Within r2SCAN+D4, Ga2Se3 (space group R-3m) is found to have a density of 5.73 g/cm³ and an energy above competing phases of 169 meV/atom. Within r2SCAN, BaMn3O6 (space group P2_1/c) is found to have a density of 5.17 g/cm³, an energy above competing phases of 26 meV/atom and a cohesive energy of 5.20 eV/atom.